{"formula": "Rb₃Y₃PaSe₈", "sg": "R3̄m", "xc": "r²SCAN+rVV10", "gap slope with pressure [meV/GPa]": -66.5, "theoretical gap slope with log volume [eV]": 2.26, "theoretical least direct gap slope with log volume [eV]": 2.24, "log moment slope with log volume": 0.09, "hydrostatic bulk modulus [GPa]": 34.1}
{"formula": "Ba₂VO₃(PO₄)", "sg": "Cm", "xc": "r2SCAN meta-GGA", "gap slope with pressure [meV/GPa]": 16.6, "theoretical gap slope with log volume [eV]": -0.76, "theoretical least direct gap slope with log volume [eV]": -0.79, "hydrostatic bulk modulus [GPa]": 46.1}